gaseous InCl3
functional: RPBE//r2SCAN+rVV10
remark: only r2SCAN+rVV10 has a lab check's verdict
dimerization energy per dimer, negative if bound: -0.77 eV

gaseous AlF2Cl
functional: HSE06-D3(BJ)//r2SCAN+rVV10
remark: only r2SCAN+rVV10 has a lab check's verdict
dimerization energy per dimer, negative if bound: -2.05 eV